Simulation summary

| compound | space group | theory | result |
|---|---|---|---|
| Rb4CeDy3S8 | R-3m | r2SCAN+rVV10 | net moment without the 4f moments of Dy 1 μB per formula unit; magnetisation without the 4f moments of Dy 0.026 T |
| rhombohedral CeDyN2 | #166 | DFT (r2SCAN) | net moment without the 4f moments of Dy 0.00 μB per formula unit |
| tetragonal Eu2DyNbO6 | #87 | DFT (r2SCAN) | net moment without the 4f moments of Dy 14 μB per formula unit; magnetisation without the 4f moments of Dy 1.17 T |
| orthorhombic CeDyS3 | #62 | DFT (r2SCAN) | net moment without the 4f moments of Dy 1 μB per formula unit; magnetisation without the 4f moments of Dy 0.10 T |